{"compound": "monoclinic Cs₂Cu₂TiGeS₆", "space_group": "C2, no. 5", "method": "r²SCAN+rVV10", "net magnetic moment μ [μB/atom]": 0.0}
{"compound": "monoclinic Sr₃Cu₃Mn₂O₄S₃", "space_group": "P2, no. 3", "method": "r²SCAN", "net magnetic moment μ [μB/atom]": 0.0}